First-principles data

When cubic Ni9Se8 (space group Fm-3m) is calculated with r²SCAN with spin–orbit coupling, the net spin magnetization is 0.16 T.

We ran r²SCAN with spin–orbit coupling on orthorhombic Cs2VF6 (space group Immm) and found that its net spin magnetization is 0.06 T.

We ran r²SCAN with spin–orbit coupling on VMn (space group Pm-3m) and found that its net spin magnetization is 0.11 T.

We ran r²SCAN with spin–orbit coupling on cubic TiV2W (space group Fm-3m) and found that its net spin magnetization is 0.54 T.

When Fe3Pd4 (space group C2/m) is calculated with r²SCAN with spin–orbit coupling, the net spin magnetization is 1.27 T.

When cubic NbWFe4 (space group F-43m) is calculated with r²SCAN with spin–orbit coupling, the net spin magnetization is 1.42 T.

When cubic HfCrZn4 (space group F-43m) is calculated with r²SCAN with spin–orbit coupling, the net spin magnetization is 0.26 T.

When L21 Au2MnAl is calculated with r²SCAN with spin–orbit coupling, the net spin magnetization is 0.75 T. In experiments on Au2MnAl (Fm-3m), the saturation magnetisation is 0.406 T (low temperature, T to 0 K).

When trigonal CrFe2 (space group P-3m1) is calculated with r²SCAN with spin–orbit coupling, the net spin magnetization is 1.37 T.

When cubic Ni7Sn (space group Fm-3m) is calculated with r²SCAN with spin–orbit coupling, the net spin magnetization is 0.46 T.

When cubic MnFe3 (space group Fm-3m) is calculated with r²SCAN with spin–orbit coupling, the net spin magnetization is 2.71 T.

We ran r²SCAN with spin–orbit coupling on AgFeCr4Se8 (space group F-43m) and found that its net spin magnetization is 0.27 T.

We ran r²SCAN with spin–orbit coupling on cubic HfZrFeIr (space group F-43m) and found that its net spin magnetization is 0.17 T.

When cubic TiVIrAl (space group F-43m) is calculated with r²SCAN with spin–orbit coupling, the net spin magnetization is 0.60 T.

When tetragonal Sr2Cu3O4Br2 (space group I4/mmm) is calculated with r²SCAN with spin–orbit coupling, the net spin magnetization is 0.06 T.

When L12 Pd3Au is calculated with r²SCAN with spin–orbit coupling, the net spin magnetization is 0.14 T.

When rhombohedral MgMn4S8 (space group R-3m) is calculated with r²SCAN with spin–orbit coupling, the net spin magnetization is 0.19 T.

When tetragonal MnNiGe (space group P4/nmm) is calculated with r²SCAN with spin–orbit coupling, the net spin magnetization is 0.92 T.

When antiperovskite Co3SnC is calculated with r²SCAN with spin–orbit coupling, the net spin magnetization is 0.60 T.

We ran r²SCAN with spin–orbit coupling on CuZnCr4Te8 (space group F-43m) and found that its net spin magnetization is 0.38 T.

We ran r²SCAN with spin–orbit coupling on orthorhombic LiNi2O4 (space group Imma) and found that its net spin magnetization is 0.18 T.

We ran r²SCAN with spin–orbit coupling on Mn2Ni9Sn (space group P4/mmm) and found that its net spin magnetization is 1.00 T.

When cubic MnPd2Cu (space group Fm-3m) is calculated with r²SCAN with spin–orbit coupling, the net spin magnetization is 0.96 T.

We ran r²SCAN with spin–orbit coupling on rhombohedral Li2GdIO6 (space group R-3) and found that its net spin magnetization is 0.69 T.